{"formula": "amorphous InGaZnO4", "case": "O atom (neighbours Ga at 1.96 Å (which has 4 O), Ga at 2.00 Å (4 O), Ga at 2.02 Å (5 O), In at 2.17 Å (5 O); 2.41 Å from the defect) at an O vacancy (charge +2; the missing O was bonded to 1 In, 2 Ga and 1 Zn; nearest metals In at 2.3 Å, Zn at 2.3 Å, Ga at 2.4 Å, Ga at 2.7 Å and Ga at 2.9 Å), 1 eV broadening, energy scale calibrated to ZnO's measured peak", "xc": "r²SCAN with a full core hole", "remark": "not checked against measurements; a learned potential made the glass; includes a lasting rearrangement of the glass", "peak cross-section of the O K-edge absorption (1st of 3 peaks) [Mb]": 1.41, "peak cross-section of the O K-edge absorption (2nd of 3 peaks) [Mb]": 0.89, "peak cross-section of the O K-edge absorption (3rd of 3 peaks) [Mb]": 0.40}